Simulation summary

ωB97M-V with measured sublimation enthalpies run on the reaction Ni(CO)4(g) + 4 O3(g) → Ni(s) + 4 CO2(g) + 4 O2(g) (remark: this method missed its lab check) finished: ΔH_298K for the reaction = -18.38 eV
ωB97M-V with measured sublimation enthalpies and rev-vdW-DF2's formation energy of the solid run on the reaction Sc(MeCp)3(g) + SiH2Cl2(g) → ScSi(s) + 3 cyclo[C(CH2)CHCHCHCH](g) + 3/2 H2(g) + 2 HCl(g) (remark: this method missed its lab check) finished: ΔH_298K for the reaction = 6.95 eV